rhombohedral YKF$_{4}$ [R$\bar{3}$m, no. 166], under +3% shear between [0001] and [1$\bar{1}$00]; DFT-PBE; mean distance to the nearest neighbour 2.313 Å; shortest distance from F to its first shell of neighbours 2.158 Å; longest distance from F to its first shell of neighbours 2.499 Å
rock-salt RbCl, under biaxial strain of +3% in the (001) plane, other dimensions fixed; DFT-PBEsol; mean distance to the nearest neighbour 3.272 Å; shortest distance from Rb to its first shell of neighbours 3.272 Å; longest distance from Rb to its first shell of neighbours 3.370 Å